Computed values

Formula, Space group, Case, Functional, EA [eV]
HfSnS₄(100), P2₁, film thickness 18.6 Å, HSE06@PBE, 5.6